DFT results

At the transition-state theory on optB88-vdW//r2SCAN+rVV10 level, the reaction Ru(dmbd)(CO)3 → C9H9O3Ru* + H* (by C-H scission; Ru(dmbd)(CO)3 = tricarbonyl(2,3-dimethylbutadiene)ruthenium) at a full inhibitor layer of acetylacetone (enol) (bound by Hacac → C5H7O2* + ½ H2; 2.5 per nm²) on bare Ru(0001) (1.57 nm² cell, gas at 10 Pa) (remark: not checked against measurements; an unconfirmed saddle; its electronic state is in doubt; with estimated vibrations) shows a Arrhenius activation energy of the reaction from the adsorbed state (250 °C) of 1.86 eV, a log10 of the rate constant of the reaction from the adsorbed state in s⁻¹ (250 °C) of -6.1 and a log10 of the reaction probability per collision (250 °C) of -16.6. According to transition-state theory on rev-vdW-DF2//r2SCAN+rVV10, the reaction N-H* + Hf(OtBu)4 → N-Hf(OtBu)3* + tBuOH (Hf(OtBu)4 = tetrakis(tert-butoxo)hafnium) at a full inhibitor layer of acetic acid (bound by AcOH + NH2* → C2H3O2* + NH3; 4.3 per nm²), less one molecule per cell, on a-Si3N4 with an areal density of 4.3 per nm² for NH2 and 4.3 per nm² for NH (1.16 nm² cell, gas at 10 Pa) (remark: not checked against measurements; crowded by its periodic images; its edge-sharing tetrahedra may be unusually reactive; one patch of a glass that a learned potential made; the slab has a lower form; with estimated vibrations) has a Arrhenius activation energy of the reaction from the adsorbed state (250 °C) of 2.34 eV and a log10 of the rate constant of the reaction from the adsorbed state in s⁻¹ (250 °C) of -9.4. According to transition-state theory on r2SCAN+rVV10, the reaction AlMe3 → C3H8Al* + H* (by C-H scission; AlMe3 = trimethylaluminium) at a full inhibitor layer of butanethiol (bound by BuSH → C4H9* + S* + ½ H2; 2.7 per nm²) on bare W(110) (1.48 nm² cell, gas at 10 Pa) (remark: not checked against measurements; the inhibitors move aside, over an unknown barrier; with estimated vibrations) has a Arrhenius activation energy of the reaction from the adsorbed state (250 °C) of 1.26 eV, a log10 of the prefactor of the reaction from the adsorbed state in s⁻¹ (250 °C) of 13.1, a log10 of the rate constant of the reaction from the adsorbed state in s⁻¹ (250 °C) of 0.9, a log10 of the reverse rate constant in s⁻¹ (250 °C) of -3.2 and a log10 of the reaction probability per collision (250 °C) of -9.0. At the transition-state theory on rev-vdW-DF2//r2SCAN+rVV10 level, the reaction MoO2Cl2 → MoOCl2* + O* at a full inhibitor layer of N,N-dimethylaniline (bound by PhNMe2 → C8H10N* + ½ H2; 2.0 per nm²) on bare Mo(110) (1.54 nm² cell, gas at 10 Pa) (remark: not checked against measurements; an unconfirmed saddle; with estimated vibrations) shows a Arrhenius activation energy of the reaction from the adsorbed state (400 °C) of 0.61 eV, a log10 of the rate constant of the reaction from the adsorbed state in s⁻¹ (400 °C) of 8.7, a log10 of the reverse rate constant in s⁻¹ (400 °C) of 12.2 and a log10 of the forward rate per site in s⁻¹, ignoring the reverse reaction (400 °C) of 4.2.